First-principles data

Crystal, Case, Functional, Remark, "Change in ionisation energy from the bare film (from the bulk band edge, mean of both faces) [eV]"
"antipolar o-HfO2 (211) film (Pbca, freestanding, 5 cation layers thick)", "indexed on a 10.0 × 5.2 × 5.0 Å cell, with 3 HF taken up on each face per 89 Å² cell", one-shot HSE06 on r2SCAN+rVV10 orbitals and geometries, not checked against measurements; sensitive to the arrangement of H, 0.44
Pca2_1 ZrO2 (011) slab in vacuum (8 cation layers), "polar axis c, with 1 HF taken up on each face per 38 Å² cell", r2SCAN+rVV10, not checked against measurements; the bare film is only metastable; it may have no barrier to the lower form; sensitive to the arrangement of H; only metastable, 1.74
"slab model of the orthorhombic Pbcn Hf0.5Zr0.5O2 (010) surface (free-standing, 6 cation layers)", "indexed on a 4.9 × 5.7 × 5.2 Å cell, Hf and Zr in alternate planes, with 2 H2O taken up on each face per 26 Å² cell", HSE06 on r2SCAN+rVV10 geometries, not checked against measurements; the bare film is only metastable; it may have no barrier to the lower form; sensitive to the arrangement of H; only metastable, -1.27